First-principles data

With r²SCAN on r²SCAN+rVV10 geometries, we obtain for a surface Ir atom (bonded to 9 Ir, and to F of the adsorbate; level with the adsorbate-free surface's top heavy atom; one of 2 alike) beside intact adsorbed TiF4 on bare Ir(111) surface (coverage 0.98 per nm²) a ground-state q_Bader(Ir) of 0.17 e and a Bader charge on core-ionised Ir, counting the hole's positive charge of 0.00 e.

Calculations on an excess Ir atom in non-crystalline Ti₄₇N₃₃O₂₀ (relaxed from the largest voids, mean over sites) with r2SCAN (remark: a learned potential made the glass) yield a Bader charge of Ir at rest of -1.26 e, a volume enclosed by the zero-flux surfaces around Ir at its equilibrium site of 24.2 Å³, a magnetic moment of Ir at rest (not at a saddle point) of 0.0 μ_B and a d_NN of Ir at its relaxed site of 2.11 angstrom.

With r²SCAN+rVV10, we obtain for one Ir atom on free-standing monolayer InSe with one Se vacancy in the upper face (where it lands from above) an electrons lost by Ir according to Bader charge analysis of -0.61 e, a Hirshfeld moment on Ir of 0.90 μ_B, a total spin moment of the cell of 1 μ_B and a shortest Ir–In interatomic distance of 2.59 angstrom.

With r2SCAN, we obtain for Ir_i in CDO (SiCOH), CH3/Si = 2/3 (charge +1, mean over cells) (remark: the glass is a bond-switching model; a saddle is unconfirmed) a Bader net charge q_B of Ir at the top of the migration barrier of 0.41 e, a transition-state total magnetic moment for migration of 0 μ_B, a nearest-neighbor distance of Ir at the transition state of migration of 1.56 angstrom and an E_strain of the glass (transition state of migration) of 6.37 eV.

With r2SCAN, we obtain for an extra Ir atom in amorphous Pd78Cu6Si16 (relaxed from the largest voids, mean over sites) (remark: a learned potential made the glass) a Bader charge of Ir at rest of -0.67 e, a volume enclosed by the zero-flux surfaces around Ir at its equilibrium site of 17.8 Å³, a magnetic moment of Ir at rest (not at a saddle point) of 0.0 μ_B and a d_NN of Ir at its relaxed site of 2.37 angstrom.

Calculations on Ir substituting for Nb at the (112) coherent twin boundary in niobium (Im-3m, #229) (after sliding sideways from the ideal structure) with r2SCAN yield an iridium Bader net charge at the nearest site to the fault plane of -1.93 e, a d_min(Ir–X) at the site nearest the fault plane, X = any neighboring atom of 2.775 angstrom, a Q_Bader(Ir), far from the fault of -1.96 e, a d_NN(Ir) far from the fault of 2.812 angstrom and a relaxation volume Ω_rel in the bulk-like region distant from the fault of -5.8 Å³.

With r2SCAN, we obtain for Mo-site Ir in amorphous Mo₂C (mean over sites) (remark: a learned potential made the glass) an electrons lost by Ir according to Bader charge analysis of -0.72 e, a V_Bader(Ir) of 17.5 Å³, an on-site magnetic moment of Ir of 0.0 μ_B and a d_NN of Ir of 2.18 angstrom.

With r²SCAN+rVV10, we obtain for one Ir atom on free-standing monolayer 1T-PtSe2 with one Se vacancy in the upper face (where it lands from below) an electrons lost by Ir according to Bader charge analysis of 0.05 e and a shortest Ir–Se interatomic distance of 2.43 angstrom.